With HSEsol, we obtain for the (10-10) surface of Sc3NiGa3Ge2 (P-62m) (17.2 Å film) (remark: doubtful: it includes the strain energy of another functional's geometry) a γ_surf of 1.1 J m⁻². With r²SCAN+rVV10, we obtain for the (100) surface of Ni7GaP2 (I4/mmm) (3.6 Å film) a γ_surf of 2.1 J m⁻². Calculations on a (10-10)-oriented surface of Hf3RhPd2Al3 (P-62m, no. 189) (6.2 Å film) with DFT (PBEsol) yield a γ_surf of 2.2 J m⁻². With SG4, we obtain for TiTaRu6 (P4/mmm, no. 123) a density of states within about 0.4 eV of the Fermi energy of 1.171 states/eV per atom. With DFT-LDA, we obtain for a 2D slab of Y2GeCl2 (P-3m1, no. 164) (1 layer) (remark: doubtful: the gap is so narrow that the bands may be crossed or inverted) a calculated minimum vertical band gap of 0.508 eV. Calculations on VPd12 (Im-3, no. 204) with hybrid DFT (HSE06) yield a bulk modulus K of 162 GPa. With PBEsol+DMFT, we obtain for VRuTe3 (R-3) a largest local d moment surviving at long times in the paramagnet of 2.628 μB and a maximum instantaneous local moment of a d shell of 2.933 μB. Calculations on MgAu4CuAl2 (R-3m, no. 166) with DFT (PBEsol) yield a bulk modulus K of 134 GPa. With hybrid DFT (HSE06), we obtain for a neutral missing Ce atom in CeNiAs (P-6m2, no. 187) (24-atom cell) a density of states within about 0.4 eV of the Fermi energy of 0.409 states/eV per atom, a spin polarization near the Fermi level of 12.37 %, a total spin magnetic moment of the cell of 7.304 μB and a highest spin moment of any atom of 0.982 μB. With DFT (r2SCAN), we obtain for a (110)-oriented slab of Pd5Sn (about 9 Å thick ({111} on the underlying cubic axes)) a density of states within about 0.2 eV of the Fermi energy of 0.686 states/eV per atom. Calculations on a Bi substitutional on S in MgCd5STe5 (P3m1, no. 156) (1 in 4) with DD-RSH-CAM (remark: doubtful) yield a calculated widest DOS gap near the Fermi level EF of 0.839 eV and a calculated E_gap (HOMO-LUMO) of 0.839 eV. With DFT (r2SCAN), we obtain for Ba8SiGeBr8 (P-1, no. 2) a formation enthalpy of -2.0 eV per atom. Calculations on an As substitutional on Sb (5-fold site) in CuTi2Sb3 (P-4m2, no. 115) (1 in 12) with PET-MAD-S 1.6 (machine-learned potential) yield a substitution energy E_sub of -0.5 eV. Calculations on Cs2RuO2Cl4 (I4/mmm, no. 139) with hybrid DFT (HSE06) (remark: doubtful) yield an effective mass of electrons of 8.99 m_0. Calculations on an Ag substitutional on Mg in MgIn2SnAs4 (I-42m, no. 121) (1 in 5) with hybrid DFT (HSE06) yield a substitution energy E_sub of 2.2 eV. Calculations on a Ge substitutional on Ga in Pt4GaSi (P4/mmm, no. 123) (1 in 4) with DFT (r2SCAN) (remark: doubtful) yield a density of states within about 0.4 eV of the Fermi energy of 0.241 states/eV per atom. Calculations on Au substituting for Ir in MgScIrNi (F-43m) (1 in 8) with N12 yield a density of states within about 0.4 eV of the Fermi energy of 0.483 states/eV per atom. With BEEF-vdW, we obtain for Zr substituting for Ta in TaNbW4 (P-3m1) (1 in 6) a substitution energy E_sub of 0.7 eV. With DFT (r2SCAN), we obtain for an In substitutional on Cd (next to 4 Te) in Cd3Hg2Se2Te3 (Cm, no. 8) (1 in 9) a lattice parameter a of 14.95 Å, a lattice parameter b of 4.600 Å, a c-axis lattice parameter of 11.04 Å, a mean dopant–neighbour distance over the 4 closest atoms of 2.822 Å and a volume change per atom of 1.013 %. Calculations on Ti3WIr2 (P4/mmm, no. 123) with hybrid DFT (HSE06) yield a density of states within about 0.2 eV of the Fermi energy of 0.492 states/eV per atom. With MS-B86bl, we obtain for a 2D slab of NbSeTe (R3m, no. 160) (3 layers) a density of states within about 0.2 eV of the Fermi energy of 0.963 states/eV per atom. With DFT (PBEsol), we obtain for a P substitutional on Se in MnAgIn2Se4 (I-42m, no. 121) (1 in 16) a density of states within about 0.4 eV of the Fermi energy of 0.293 states/eV per atom, a spin polarization near the Fermi level of -57.17 %, a total spin magnetic moment of the cell of 17.77 μB and a highest spin moment of any atom of 3.995 μB. With rMS-RPBEl, we obtain for SbSe23Cl12 (Cm, no. 8) a calculated widest DOS gap near the Fermi level EF of 0.383 eV and a calculated E_gap (HOMO-LUMO) of 0.000 eV. With DFT (PBEsol), we obtain for a (111)-oriented slab of Cu2P (about 12 Å thick, with Au for the outermost Cu) (remark: doubtful) a workfunction of 4.6 eV.